Computed values

We ran DFT-PBE on tetra-auricupride (AuCu) (at 3 GPa) (remark: doubtful) and found that its ⟨v_F⟩ is 10.97 10⁵ m/s.
When tetragonal AgInO₂ (silver indium oxide) (P4/mmm) is calculated with r2SCAN+D3(BJ), the ⟨v_F⟩ is 2.284 10⁵ m/s.
When cubic Sb (Pm-3m) is calculated with r2SCAN+D4, the ⟨v_F⟩ is 16.71 10⁵ m/s, the VRH shear modulus G is 27.87 GPa, the VRH-averaged elastic modulus E is 73.37 GPa, the elastic stiffness constant C11 is 160.3 GPa, the elastic stiffness constant C12 is 19.58 GPa and the elastic stiffness constant C44 is 13.27 GPa. When Sb (R-3m) is measured, the Young's modulus is 78 GPa (293 K). When Sb (trigonal, R-3m) is measured, the shear modulus is 20 GPa.
When trigonal Ge₃C (P3m1) ((0001)-plane biaxial strain: +1.6%) is calculated with DFT-PBE (remark: doubtful), the ⟨v_F⟩ is 4.119 10⁵ m/s.
We ran r2SCAN+rVV10 on trigonal Ag₂CuSn intermetallic (P3m1) and found that its ⟨v_F⟩ is 9.721 10⁵ m/s.
When hexagonal ordered Zr₀.₅Ti₀.₅N (P-6m2) is calculated with DFT-PBEsol (remark: doubtful), the ⟨v_F⟩ is 4.300 10⁵ m/s.
When CuZr (Pm-3m) (+1% biaxial strain in the (111) plane) is calculated with DFT (r2SCAN), the ⟨v_F⟩ is 2.893 10⁵ m/s.
When hcp Pd (P6₃/mmc) is calculated with AM05, the ⟨v_F⟩ is 2.356 10⁵ m/s.
When rhombohedral PbSiAs₂ (R3m) is calculated with DFT-PBEsol (remark: doubtful), the ⟨v_F⟩ is 6.599 10⁵ m/s.
We ran revPBE on trigonal PtAl₂ intermetallic (P-3m1) (remark: doubtful) and found that its ⟨v_F⟩ is 7.069 10⁵ m/s.
When orthorhombic AgAl₃ intermetallic (Cmmm) is calculated with AM05 (remark: doubtful), the ⟨v_F⟩ is 10.51 10⁵ m/s.
When cubic Au₃Sn intermetallic (Pm-3m) is calculated with DFT (LDA) (remark: doubtful), the ⟨v_F⟩ is 9.141 10⁵ m/s.
When B2 RuAl (Pm-3m) is calculated with DFT-PBEsol (remark: doubtful), the ⟨v_F⟩ is 5.696 10⁵ m/s.
When B2 FeCo (Pm-3m) is calculated with DFT (r2SCAN) (remark: doubtful), the ⟨v_F⟩ is 7.766 10⁵ m/s.
We ran rev-vdW-DF2 on ZnPbS2 (P4mm) and found that its ⟨v_F⟩ is 4.868 10⁵ m/s.
When cubic YSn₃ intermetallic (Fm-3m) (lattice parameters set to YCd₃ values) is calculated with DFT-PBEsol (remark: doubtful), the ⟨v_F⟩ is 6.244 10⁵ m/s.
We ran PBE+D3 on tetragonal CuCl₂ (copper chloride) (P4/mmm) and found that its ⟨v_F⟩ is 4.295 10⁵ m/s.
We ran rSCAN on L12 PdAu3 (Pm-3m) (remark: doubtful) and found that its ⟨v_F⟩ is 9.627 10⁵ m/s.
When Cu3Au-type PdCu₃ is calculated with DFT-PBEsol (remark: doubtful), the ⟨v_F⟩ is 6.179 10⁵ m/s.
We ran WC on hexagonal GdAu₂ intermetallic (P6/mmm) (at 3 GPa) (remark: doubtful) and found that its ⟨v_F⟩ is 4.165 10⁵ m/s.
When cubic Cd (Fm-3m) is calculated with PBE+SOC (remark: doubtful), the ⟨v_F⟩ is 14.52 10⁵ m/s.
When rhombohedral CuGaO₂ (copper gallium oxide) (R3m) ((0001)-plane biaxial strain: +3%) is calculated with DFT-PBEsol, the ⟨v_F⟩ is 1.958 10⁵ m/s, the strain energy per atom is 16.09 meV atom⁻¹ and the mean in-plane stress (negative in compression) is 7.527 GPa.
When trigonal HfMoN₂ (hafnium molybdenum nitride) (P-3m1) is calculated with DFT (LDA) (remark: doubtful), the ⟨v_F⟩ is 3.546 10⁵ m/s.
When trigonal HfRuN₂ (hafnium ruthenium nitride) (P3m1) (lattice parameters set to HfNbN₂ values) is calculated with RPBE, the ⟨v_F⟩ is 2.369 10⁵ m/s.
We ran DFT (r2SCAN) on rhombohedral EuMnO₂ (europium manganese oxide) (R-3m) ((0001)-plane biaxial strain: +2%) (remark: not the ground state) and found that its ⟨v_F⟩ is 1.395 10⁵ m/s and its maximum site-projected spin moment is 6.454 μB.
We ran TPSS on TaWN2 (P4/mmm) (remark: doubtful) and found that its ⟨v_F⟩ is 6.851 10⁵ m/s.
We ran RPBE+D3 on rhombohedral CuGaAsCl (R3m) and found that its ⟨v_F⟩ is 3.773 10⁵ m/s.
When cubic Ti₃Zn intermetallic (Pm-3m) (lattice parameters set to Ti₃Au values) is calculated with DFT (r2SCAN), the ⟨v_F⟩ is 1.896 10⁵ m/s, the VRH shear modulus G is 51.03 GPa, the VRH-averaged elastic modulus E is 130.8 GPa, the elastic stiffness constant C11 is 159.9 GPa, the elastic stiffness constant C12 is 69.30 GPa and the elastic stiffness constant C44 is 55.24 GPa.
We ran DFT-PBE on rock-salt WC (remark: doubtful) and found that its ⟨v_F⟩ is 7.345 10⁵ m/s, its VRH-averaged elastic modulus E is 435.2 GPa and its elastic stiffness constant C11 is 738.6 GPa. Experiment gives WC (P-6m2) a Young's modulus of 690 GPa (297 K, approximate).
When L1₂-ordered Pt₃Ag ((110)-plane biaxial strain: +1%) is calculated with WC (remark: doubtful), the ⟨v_F⟩ is 3.990 10⁵ m/s.
We ran SCAN on rhombohedral SrSnCSe (R3m) (at 2 GPa) and found that its ⟨v_F⟩ is 2.156 10⁵ m/s.
We ran DFT-PBE on hexagonal AgAl intermetallic (P6₃/mmc) (lattice parameters set to CoAl values) (remark: doubtful) and found that its ⟨v_F⟩ is 8.050 10⁵ m/s.